Simulation summary

TaS2 (space group R-3m) was studied in DFT (LDA), where its near-Fermi-level density of states (DOS, window half-width ≈ 0.4 eV) equals 0.461 states/eV per atom.